First-principles data

| formula | system | theory | remark | core-level C 1s binding-energy shift (relative to C bonded to N and 3 C in gaseous Mo(NtBu)2(NMe2)2) [eV] | initial-state part of the C 1s shift (relative to C bonded to N and 3 C in gaseous Mo(NtBu)2(NMe2)2) [eV] | final-state (screening) part of the C 1s shift (relative to C bonded to N and 3 C in gaseous Mo(NtBu)2(NMe2)2) [eV] |
|---|---|---|---|---|---|---|
| SiO₂(101) (α-cristobalite, single SiOH: 4.9 nm⁻²) | C atom (in C8H19MoN2; bonded to N and 3 C; one of 2 alike) of the adsorbed product of the step O-Mo(NtBu)2(NMe2)* → O-MoH(NtBu)2* + MeN=CH2 (earlier: Mo(NtBu)2(NMe2)2 binds at O-H and loses NMe2 as HNMe2), at a coverage of 0.61/nm² | r2SCAN ΔSCF on r2SCAN+rVV10 geometries | not checked against measurements; the product may have lower forms | 0.18 | 0.62 | -0.44 |